Q: What does PBEsol give for neutral Ni_B in BNi2 [Fm-3m, No. 225] (supercell of 24 atoms)?
A: The DOS within ~0.4 eV of EF is 0.569 states/eV per atom.

Q: What does TM give for Hf3ZrC4 [Pm-3m] (remark: doubtful: the k-mesh, or the interpolation on it, may be too coarse)?
A: The DOS within ~0.4 eV of EF is 0.105 states/eV per atom.

Q: What does PBEsol give for Ga substituting for Zn in MgYAu2Zn2 [P-3m1] (1 in 12)?
A: The DOS within ~0.4 eV of EF is 0.454 states/eV per atom.

Task: estimate the PBEsol result for B_C in AsC2Hf4Te [P-6m2, No. 187] (1 out of 8).
Answer: DOS within ~0.4 eV of EF 0.387 states/eV per atom

Q: What does PBEsol give for neutral Cu_As (4-fold site) in AgAs3Ca2Cu4 [P-4m2, No. 115] (supercell of 30 atoms)?
A: The DOS within ~0.4 eV of EF is 0.315 states/eV per atom.

Task: estimate the r²SCAN result for RhPd3Te6 [R3] (remark: doubtful: it relaxed to a cell whose proportions differ from the given one's by over 8%).
Answer: DOS within ~0.4 eV of EF 0.541 states/eV per atom

Q: What does PBEsol give for ordered PdGe0.5Si0.5 [P4mm, No. 99]?
A: The DOS within ~0.4 eV of EF is 0.276 states/eV per atom.

Task: estimate the HSEsol result for Ti2AlC MAX phase [P63/mmc].
Answer: DOS within ~0.4 eV of EF 0.261 states/eV per atom